Crystal  Space group  measured  Method  Theoretical E_g (mBJ) [eV]
lithium magnesium tin selenide (Li₂MgSnSe₄)  Pc  Li2MgSnSe4 (orthorhombic): band gap = 2.62 eV  mBJ  2.79
lithium thallium iron chloride (LiTl₂FeCl₆)  P4/mbm  -  mBJ  0.64
potassium monogermanide  C2/c  -  mBJ  1.84
Cs₂HgSn intermetallic  Cmcm  -  mBJ  0.77